DFT results

Compound	Case	Theory	Remark	Result
a free-standing (0001) film of 7 cation layers cut from α (corundum, R-3c) Al2O3	indexed on a 4.8 × 4.8 × 13.0 Å cell, 2×2 cell, bare, doped with 1 Ga for Al per 78 Å² cell, dopants in the second cation layer	r2SCAN on r2SCAN+rVV10 geometries	not checked against measurements	solution energy (taking up β-Ga2O3 and giving off corundum) 0.204 eV per Ga; doping-induced change in the vacuum level difference (dopant-side surface minus opposite surface) -0.01 eV
isolated slab with 6 metal-atom layers built from bulk P21/c Hf0.5Zr0.5O2 in the (-111) orientation	Hf/Zr alternating planes, bare surfaces, 2 Ga_Hf and 1 V_O per 44 Å² cell, dopants in the central layers	r2SCAN on r2SCAN+rVV10 geometries	not checked against measurements	solution energy per Ga, taking up β-Ga2O3 and giving off monoclinic HfO2 1.265 eV per Ga; absolute change on doping in the vacuum-level difference between the two faces 0.13 eV